- KCdFe$_2$Br$_8$ (space group C2/m, #12): HSE06 theoretical direct gap E$_g$^dir 0.70 eV